Calculated properties

AuBr2Cs4I in P2/m
functional: HSE06
calculated energy gap: 3.9 eV

Ba2MgS3 in Pnma
functional: r2SCAN+rVV10
K0: 48 GPa

Ga2PdRh in C2/m
functional: r2SCAN
interband ε2 at 3 eV: 11
interband ε2 at 5 eV: 7.3

K2O2 in Cmce
functional: r2SCAN shifted to the HSE06 gap
RI (long-wavelength limit): 1.57
electronic contribution to the dielectric constant: 2.45
optical constant n at 589 nm: 1.59
birefringence Δn at long wavelengths: 0.106
birefringence at a wavelength of 589 nm: 0.116
V-number: 37

Ca2PdRuO6 in C2/m
functional: r2SCAN
magnetisation μ0M: 0.20 T
spin polarization P at the Fermi energy: -90 %

NaPaSe4Tl2 in P2/m
functional: r2SCAN+rVV10
electron occupation of the 6s subshell per thallium atom: 1.9
centroid of the occupied Tl 6s PDOS (E_VBM = 0): -4.54 eV
electron occupation of the 6p subshell per thallium atom: 0.9
electron occupation of the 6d subshell per protactinium atom: 2.8
electron occupation of the 5f subshell per protactinium atom: 1.7
centroid of the occupied Pa 5f PDOS (E_VBM = 0): -1.40 eV

S4Sc4Y in C2/m
functional: r2SCAN
Vzz(Y): -1.75 ×10²¹ V/m²
asymmetry parameter of the electric field gradient at Y: 0.33

In2Te6Zn3 in R3
functional: r2SCAN+rVV10
electron occupation of the 3d subshell per zinc atom: 10
centroid of the occupied Zn 3d PDOS (E_VBM = 0): -6.85 eV
electron occupation of the 5s subshell per indium atom: 1.1
centroid of the occupied In 5s PDOS (E_VBM = 0): -6.16 eV
electron occupation of the 5p subshell per indium atom: 1.8
electron occupation of the 5s subshell per tellurium atom: 1.8

Cu2HfSTe2 in C2/m
functional: r2SCAN
Vzz(Hf): 11.3 ×10²¹ V/m²
asymmetry parameter of the electric field gradient at Hf: 0.04
magnitude of CQ(Hf): 920 MHz
highest ν_NQR(Hf): 197 MHz
Vzz(S): 4.43 ×10²¹ V/m²
asymmetry parameter of the electric field gradient at S: 0.27

Ba6O3NF2 in C2/m
functional: r2SCAN
absorption cross section per unit volume of a small sphere in water from 400 to 700 nm: 5.9 μm²/μm³
absorption cross section per unit volume of a small sphere in water from 700 to 1350 nm: 24 μm²/μm³

CPONCl2 in P21/c
functional: r2SCAN+rVV10
ΔEf: -0.7 eV/atom

Ba3In3Sn in C2/m
functional: r2SCAN
ρ × λ (worst axis): 145 ×10⁻¹⁶ Ω m²

Ba2BiO6Os in R-3
functional: r2SCAN
net magnetic moment μ: 0.0 μB per atom

Ge3O4 in P4_2/mbc
functional: r2SCAN
valence-band separation Ev1 − Ev2: 0.00 eV

Pd3Se in Cmcm
functional: r2SCAN
Pd 4d projected DOS at the Fermi level (states/eV per Pd atom): 0.38
Se 4p projected DOS at the Fermi level (states/eV per Se atom): 0.46

CaCu5-type Fe5Th
functional: r2SCAN
elastic constant C11: 180 GPa
elastic constant C12: 91.2 GPa
elastic constant C13: 91.3 GPa
elastic constant C33: 271 GPa
elastic constant C44: 67.9 GPa

Ag2Hg2Te3O12 in P21/c
functional: r2SCAN
energy above the ground-state hull: 0.0 meV atom⁻¹
atomization energy per atom: 3.28 eV/atom
crystal density: 7.48 g/cm3
ΔEf with SOC: -0.763 eV/atom

Ge2IrNiSr in I-4m2
functional: r2SCAN
calculated energy gap: 0.0 eV

C14H12CdN6O2S2 in P2_1/c
functional: r2SCAN+rVV10
electron occupation of the 4d subshell per cadmium atom: 10
centroid of the occupied Cd 4d PDOS (E_VBM = 0): -6.79 eV
electron occupation of the 2p subshell per carbon atom: 2.5
centroid of the occupied C 2p PDOS (E_VBM = 0): -5.05 eV
electron occupation of the 2p subshell per oxygen atom: 4.7
centroid of the occupied O 2p PDOS (E_VBM = 0): -3.22 eV

CuYZr in P4/nmm
functional: r2SCAN
Vzz(Y): 1.31 ×10²¹ V/m²
asymmetry parameter of the electric field gradient at Y: 0.00
Vzz(Zr): 2.35 ×10²¹ V/m²
asymmetry parameter of the electric field gradient at Zr: 0.00
magnitude of CQ(Zr): 9.98 MHz
highest ν_NQR(Zr): 2.99 MHz

CrSnO4 in I-4m2
functional: r2SCAN+U
R at λ = 450 nm: 15 %
R at λ = 550 nm: 14 %
R at λ = 633 nm: 10 %
R at λ = 650 nm: 12 %

AgBr4Mn in C2/m
functional: r2SCAN+U+rVV10
calculated energy gap: 0.0 eV

AlPdY in Pbcm
functional: r2SCAN
interband ε2 at 3 eV: 8.5
interband ε2 at 5 eV: 7.4

double perovskite Ba2CoMoO6
functional: r2SCAN+U
antiferromagnetic ordering temperature: 26 K
magnetic transition temperature from mean-field theory (MFT): 35 K
Curie-Weiss temperature θCW: -39 K
spin-wave bandwidth: 6.3 meV

NaTlP2O7 in P-1
functional: r2SCAN
Vzz(Na): 1.38 ×10²¹ V/m²
asymmetry parameter of the electric field gradient at Na: 0.13
magnitude of CQ(Na): 3.47 MHz
highest ν_NQR(Na): 1.74 MHz
Vzz(Tl): -11.3 ×10²¹ V/m²
asymmetry parameter of the electric field gradient at Tl: 0.55

BaCl12Sb2 in P1
functional: r2SCAN+rVV10
energy above the ground-state hull: 3 meV atom⁻¹
atomization energy per atom: 2.90 eV/atom
crystal density: 3.17 g/cm3
ΔEf with SOC: -1.325 eV/atom

Ca2Mg2Bi3 in C2/m
functional: r2SCAN+rVV10
valence-band separation Ev1 − Ev2: 0.03 eV

ReGe2 in C2/m
functional: r2SCAN
R at λ = 450 nm: 44 %
R at λ = 550 nm: 40 %
R at λ = 633 nm: 42 %
R at λ = 650 nm: 42 %

Cs2ThI4Br2 in C2/m
functional: r2SCAN+rVV10
average QTAIM charge of Cs: 0.85 e
average QTAIM charge of Th: 2.31 e
average QTAIM charge of I: -0.66 e
average QTAIM charge of Br: -0.69 e

Cu7La3Si4 in C2/m
functional: r2SCAN
CIELAB lightness L*: 76
a* coordinate in CIELAB color space: 0.00
CIE b*: 0.00
CIELAB chroma: 0.00

Y2MnNi4Ge3 in P-4m2
functional: r2SCAN
average Bader volume per Y atom: 15.0 Å3
average Bader volume per Mn atom: 13.3 Å3
average Bader volume per Ni atom: 15.1 Å3
average Bader volume per Ge atom: 18.1 Å3

C2SSc4Si in P-6m2
functional: r2SCAN
ΔEf: -1.1 eV/atom